DFT results

Compound  Space group  Theory  Volume [Å^3/atom]
AlGaNP  P1  DFT (LDA)  15